Calculated properties

manganese(II) sulfide(110) surface (space group Fm-3m), 6.8 Å thin film by DFT-PBEsol → DOS near EF (about ±0.2 eV) 0.747 states/eV per atom, spin polarization near the Fermi level -45.27 %, max. atomic spin moment ms 3.936 μ_B